Formula	Symmetry	System	Method	Remark	a_iso(¹⁷O) [MHz]	¹⁷O anisotropic hfi parameter (A∥ − a)/2 [MHz]	¹⁷O CQ [MHz]	Voronoi atomic spin population ρ [electrons]
α-quartz O₂Si	-	H at an interstitial site, charge 0, spin 1/2, about C2 symmetry, nucleus: O with 2 Si at 1.61 to 1.62 Å, 2.42 Å from the atom with the most spin, mean of 2 alike	PBEsol on HSE06 geometries	this charge is never the stable one	-8.69	-5.03	-5.18	0.028
monoclinic HfO2	P21/c	Ni on Hf's site, charge 0, spin 1, about C1 symmetry, nucleus: O with 1 Ni at 2.18 Å and 2 Hf at 2.21 to 2.25 Å, 2.18 Å from the atom with the most spin	DD-PBE0 on HSE06 geometries	the ground state is unsure	-45.2	-62.6	-14.7	0.940